1. ordered Ga$_{0.5}$Al$_{0.5}$N [P3m1, No. 156], (11$\bar{2}$0)-oriented surface, 9.4 Å film: DFT (PBEsol) ionization potential 5.9 eV
2. MgFe$_{2}$O$_{4}$ [Imma, No. 74]: r2SCAN meta-GGA largest spin moment on one atom 4.084 μB [measured: MgFe2O4 (spinel, Fd-3m): ordered moment = 3.89 μB (for Fe, Fe3+ on tetrahedral A site, 14 mol% Mg on A sites, neutron diffraction)]
3. In$_{2}$AlGaO$_{6}$ [R3, No. 146]: PBE+D4 (remark: doubtful: it includes the strain energy of another functional's geometry) energy of mixing from InAlO3 and InGaO3 in the R32 structure -1.809 meV/atom
4. zinc-blende GaAs [F-43m], neutral As vacancy, 32-atom cell, Ga-rich: DFT-LDA (remark: doubtful: it includes the strain energy of another functional's geometry) defect formation energy 3.1 eV